Simulation summary

In₂AlGaO₆ (P-3m1), superlattice period 2 + 2
functional: MACE-MPA-0+D3(BJ) (machine-learned potential)
bulk modulus: 175 GPa

Co₃Ir (P6₃/mmc)
functional: r2SCAN meta-GGA
density of states within about 0.4 eV of the Fermi level: 0.869 states/eV per atom
spin polarisation near the Fermi level: -49.27 %
largest spin moment on one atom: 1.957 μB